Calculated properties

adsorbate-free Co(0001), surface Co atom (bonded to 9 Co, and to 2 F of the adsorbate; 0.1 Å above the adsorbate-free surface's top heavy atom) beside reacted XeF2 (split into Xe (with no bond to the surface) and 2 × F (on Co)), coverage 1.19 per nm²; PBEsol ΔSCF on r2SCAN+rVV10 geometries (remark: its lab check passed, but had no case like this; other products may be lower; about the mean of a spin-split line); EB(Co 2p3/2) − EB(substrate Co 2p3/2): -0.21 eV
bare CoSi2(111), ending in a Si-Co-Si trilayer, surface Co atom (bonded to H and 7 Si; 0.6 Å below the adsorbate-free surface's top heavy atom) beside reacted H2Se (split into HSe (on Co and Si) and H (on Co)), coverage 0.91 per nm²; RPBE ΔSCF on r2SCAN+rVV10 geometries (remark: its lab check passed, but had no case like this; other products may be lower); EB(Co 2p3/2) − EB(substrate Co 2p3/2): 0.00 eV
RuAl(110) (clean surface), Co atom (in C2CoNO3; bonded to 2 C and N, and to 2 Al of the surface) of reacted Co(CO)3(NO) (split into C2CoNO3 (on Al and Ru) and CO (on Ru)), coverage 1.00 per nm²; PBEsol ΔSCF on r2SCAN+rVV10 geometries (remark: not checked against measurements; other products may be lower; less sure for a transition metal in a compound); Co 2p3/2 core-level shift relative to Co bonded to N and 3 C in gas-phase Co(CO)3(NO), with the work function of the adsorbate-free surface added: -4.14 eV